Simulation summary

According to r²SCAN, Cs2Pd3PtSe6 (R-3m) (temperature: 300, carriers: electrons, doping: 19) has an AMSET peak σS² along the most favourable axis divided by σS² along the least favourable axis at equal n-type doping and 300 K of 2.9, a peak n-type ZT at 300 K with an assumed lattice thermal conductivity of 1.06, a CBM deformation potential E_def of 1.1 eV and a high-frequency dielectric constant ε_∞ used in the AMSET calculation of 8.7.